Simulation summary

AgYOS (space group R-3m, rhombohedral) by DFT (LDA) => effective mass of electrons 0.41 m₀